Computed values

| Formula | Space group | System | Functional | Remark | Mean outward shift of the defect site's first shell of neighbours [Å] | Largest shift of a host atom [Å] |
|---|---|---|---|---|---|---|
| Nb$_3$TaSb$_4$ | Pmm2 | neutral antimony-site vacancy (site 4 of 4), periodic cell with 32 atoms | PBE | - | -0.168 | 0.198 |
| Ge$_4$SSe$_2$Te | Pm | neutral sulfur on the selenium site (site 1 of 2), periodic cell with 32 atoms | rVV10 | - | -0.091 | 0.098 |
| A15 RhNb$_3$ | - | neutral rhodium-site vacancy, periodic cell with 32 atoms | PBEsol | - | -0.004 | 0.017 |
| AgCuIn4 | I422 | neutral Cu vacancy, 24-atom cell | PBEsol | - | -0.030 | 0.083 |
| YAl3O6 | C2/m | neutral Al vacancy (6-fold site), 30-atom cell | PBE | - | 0.235 | 0.419 |
| GaInN$_2$ | P3m1 | neutral gallium-site vacancy (site 3 of 3), periodic cell with 36 atoms | PBE | - | 0.394 | 0.425 |
| ZnGeAs2 | R3m | neutral As-on-Ge antisite, 28-atom cell | PBEsol | - | 0.064 | 0.100 |
| γ-gallium selenide | R3m | neutral selenium-site vacancy (site 1 of 2), periodic cell with 28 atoms | PBE+D3(BJ) | - | -0.321 | 0.375 |
| PbSi$_3$Ge$_4$ | P$\bar{4}$m2 | neutral silicon on the germanium site (next to 2 Pb and 2 Si), periodic cell with 32 atoms | PBEsol | - | -0.038 | 0.040 |
| ScRuFe2O6 | R3 | neutral O vacancy (site 2 of 2), 40-atom cell | PBE | doubtful | 0.063 | 0.186 |
| Pt$_3$Ru$_5$ | Pmm2 | neutral ruthenium-site vacancy (site 1 of 5), periodic cell with 32 atoms | PBE | - | -0.014 | 0.060 |
| NiPtFe$_6$ | P4/mmm | neutral platinum on the nickel site, periodic cell with 32 atoms | PBEsol | - | 0.067 | 0.068 |
| Al$_3$GaO$_6$ | R3 | neutral oxygen-site vacancy (site 1 of 2), periodic cell with 40 atoms | PBEsol | - | -0.070 | 0.514 |
| GeSi$_4$C$_5$ | R3m | neutral silicon-site vacancy (site 3 of 4), periodic cell with 40 atoms | PBE | - | 0.255 | 0.323 |
| alpha-GeTe | R3m | neutral Te vacancy, under +1% of biaxial strain in the (0001) plane, 32-atom cell | PBEsol | - | -0.204 | 0.692 |
| CdZnO2 | P3m1 | neutral O vacancy (next to 1 Cd and 3 Zn), 32-atom cell | r2SCAN | - | -0.094 | 0.468 |